MoNi2Cu [Pmmm] / r2SCAN meta-GGA / net moment 0.00 μB per atom
Co3WN5 [P3m1] / r2SCAN meta-GGA / net moment 0.04 μB per atom
monoclinic ZnInHfN₃ [No. 9] / r2SCAN meta-GGA / net moment 0.00 μB per atom
monoclinic FeGa₃O₆ [No. 15] / r2SCAN+rVV10 / net moment 0.00 μB per atom
trigonal Cu₂FeAlO₄ [No. 164] / r2SCAN+U / net moment 0.00 μB per atom
hexagonal CoPd₆B₃ [No. 186] / r2SCAN meta-GGA / net moment 0.15 μB per atom
ScSb3S6 [Pnma] / r2SCAN+rVV10 / net moment 0.00 μB per atom
Mn3Be [Pm-3n] / r2SCAN meta-GGA / net moment 0.00 μB per atom
orthorhombic AuGaS₂ [No. 72] / r2SCAN+rVV10 / net moment 0.00 μB per atom
rhombohedral Na₃CaY₃Te₇ [No. 160] / r2SCAN+rVV10 / net moment 0.00 μB per atom
trigonal LiCaFeN₂ [No. 156] / r2SCAN meta-GGA / net moment 0.00 μB per atom
orthorhombic AlTiTaO₆ [No. 18] / r2SCAN meta-GGA / net moment 0.00 μB per atom
tetragonal Sb₃S₄ [No. 123] / r2SCAN+rVV10 / net moment 0.00 μB per atom
orthorhombic Hg₅GaP₂O [No. 33] / r2SCAN+rVV10 / net moment 0.00 μB per atom
tetragonal La₂Ni₂Se₅ [No. 84] / r2SCAN+rVV10 / net moment 0.00 μB per atom
monoclinic Y₂Mg₂O₅ [No. 11] / r2SCAN meta-GGA / net moment 0.00 μB per atom